Computed values

r²SCAN gives a Zn atom (with a share of the trapped electrons; neighbours O at 2.08, 2.15, 2.22 and 2.23 Å; nearest metal In at 2.56 Å; 4.61 Å from the defect) at interstitial H (charge -1; as a hydroxyl; nearest metals Ga at 2.3 Å, In at 2.4 Å, Ga at 2.4 Å, Ga at 2.6 Å and In at 3.0 Å) in amorphous InGaZnO4 (remark: a learned potential made the glass; metals trap two of the electrons, and in HSE06 such forms are almost never as stable as charge +1; includes a lasting rearrangement of the glass) a gain of s electrons in the atom's sphere (relative to the same atom without the defect) of 0.07.